Computed values

At the r²SCAN level, CaCu2As2 (space group I4/mmm) shows a planar-surface α$_s$ of 52 %, a plasmonic quality factor −ε$_1$/ε$_2$ at 800 nm of 0.34, a reflectance (800 nm) of 49 %, a light transmittance τ$_v$ of a layer of thickness 10 nm under daylight illumination of 47 %, a 800 nm reflectivity contrast between light polarizations of 41 points and an ω$_p$,mid/ω$_p$,max (principal values) of 1. At the r2SCAN+rVV10 level, Sb5 Si3 Zr4 (space group P$\bar{4}$m2) shows a planar-surface α$_s$ of 49 %, a plasmonic quality factor −ε$_1$/ε$_2$ at 633 nm of 0.00 and a reflectance (633 nm) of 49 %. At the r²SCAN level, Li1 Na1 Pd1 (space group Pnma) shows a planar-surface α$_s$ of 35 %, a plasmonic quality factor −ε$_1$/ε$_2$ at 633 nm of 0.83, a reflectance (633 nm) of 61 % and a light transmittance τ$_v$ of a layer of thickness 10 nm under daylight illumination of 49 %. At the r²SCAN level, BaPd2P2 (space group P4/mmm) shows a planar-surface α$_s$ of 54 %, a plasmonic quality factor −ε$_1$/ε$_2$ at 633 nm of 0.00, a reflectance (633 nm) of 32 %, a light transmittance τ$_v$ of a layer of thickness 10 nm under daylight illumination of 52 %, a 633 nm reflectivity contrast between light polarizations of 11 points and an ω$_p$,mid/ω$_p$,max (principal values) of 1.